DFT results

[PBEsol on r2SCAN geometries] TaN (P-6m2), Rh migration by the vacancy mechanism, on Ta's site, paired with a vacancy of Ta, rich limits set by the pure elements or spontaneous vacancies, ignoring other compounds (remark: the same calculation in r2SCAN missed its lab check; diffusion in real samples may be far faster): Q with thermal equilibrium vacancies (Ta-rich limit) = 6.50 eV, Q with thermal equilibrium vacancies (N-rich limit) = 3.83 eV